1. CuPdSc2 (P4/mmm, no. 123), (110)-oriented surface, 4.6 Å slab: r²SCAN work function 3.4 eV